First-principles data

| crystal | system | theory | ionization energy [eV] |
|---|---|---|---|
| As2Se3 | 2D sheet | DFT (PBEsol) | 5.19 |